First-principles data

Crystal	Symmetry	Case	Functional	Remark	Result	experiment
Hg3 Pb1 Te4	I-42m, tetragonal	-	DFT-LDA	-	calculated bandgap energy 0.2 eV	-
Ag1 Hg1 La2	Fm-3m, cubic	-	r2SCAN meta-GGA	-	heat of formation -0.4 eV atom⁻¹	-
Ag1 Co8 Ni1	P3m1, trigonal	under biaxial strain of +1% in the (11-20) plane	EAM (force field)	-	mean atomic volume 12 A^3/atom	-
Mo8 Ni1	I4/mmm, tetragonal	-	r2SCAN+rVV10	-	heat of formation 0.1 eV atom⁻¹	-
Ca1 Cd1	Pnma, orthorhombic	in the CaZn lattice	MACE-MPA-0 (machine-learned potential)	-	GH 9.17 GPa; E_Hill 25.61 GPa; Poisson's ratio from the Hill-averaged bulk and shear moduli 0.397; longitudinal acoustic velocity (polycrystalline average) 3.354 km/s; polycrystalline transverse sound velocity 1.384 km/s; Debye temperature from elastic constants 156.5 K	-
Ni1 Si2 Zr1	Cmcm, orthorhombic	-	DFT (PBEsol)	-	min. optical phonon freq. at Γ (imag. as negative) 117.6 cm^-1	-
Co2 Ge1 La2	R-3m, rhombohedral	-	DFT (PBEsol)	-	min. optical phonon freq. at Γ (imag. as negative) 22.32 cm^-1	-
In4 Ir1 Sc5	P4/mmm, tetragonal	under biaxial strain of -0.5% in the (001) plane	DFT (PBEsol)	-	mean atomic volume 21 A^3/atom	-
Ag1 Au1 Co6 In4	P3m1, trigonal	-	r2SCAN meta-GGA	-	unit cell dimension a 4.409 Å; length of lattice vector c 11.05 Å; mass density 9.978 g/cm3; mean nearest-neighbour (NN) spacing 2.618 Å	-
monoclinic Y2O3	-	under biaxial strain of +1.5% in the (010) plane	HSE06 hybrid DFT	-	calculated bandgap energy 5.5 eV	unstrained Y2O3 (Ia-3): band gap = 5.6 eV (approximate)
Al2 Ni1	C2/m, monoclinic	-	r2SCAN meta-GGA	-	electronic density of states near the Fermi level (within about 0.2 eV) 0.374 states/eV per atom	-
Co8 Ni1 Pd2	C2/m, monoclinic	-	r2SCAN meta-GGA	-	mass density 9.660 g/cm3; mean nearest-neighbour (NN) spacing 2.437 Å; unit cell dimension a 12.91 Å; lattice parameter b 3.639 Å; length of lattice vector c 5.624 Å; conventional-cell β 104.8 deg	-
Sr4CrFeO6	C2/m	-0.8% uniaxial strain along [001]	HSE06 hybrid DFT	-	calculated bandgap energy 2.1 eV	-
C10H8I2N2Ni	C2/c, monoclinic	in the C10H8I2N2Pt lattice	rVV10	doubtful	CBM effective mass 3.39 m₀	-
Na3 Sb1 Te4	C2/m, monoclinic	in the Ag3SbTe4 lattice	WC	-	electronic density of states near the Fermi level (within about 0.2 eV) 0.888 states/eV per atom	-
F1 Ge1 H3	P21/c, monoclinic	-	rVV10	doubtful	harmonic mean of the directional hole effective masses 6.511 m₀	-